Task: estimate the r²SCAN molecular dynamics result for the recoil ejection of SiO from the surface of H-terminated Si₀.₅Ge₀.₅(100)-(2×1), one H per dimer atom, with added O at 6.5 nm⁻² (17.73 eV outward normal kick, whole SiO moiety with shared ligands, anchored by 1 Si-Ge, 2 Si-O and 1 O-Si bonds, Si 2.45 Å below the highest atom, 1.22 nm² cell, 0 K, 1 trajectory).
Answer: magnetic moment summed over the atomic spheres of the SiO at 80.94 fs 0.00 Bohr magnetons, magnetic moment summed over the atomic spheres of the SiO at 103.4 fs 0.00 Bohr magnetons and magnetic moment summed over the atomic spheres of the SiO at 125.9 fs 0.00 Bohr magnetons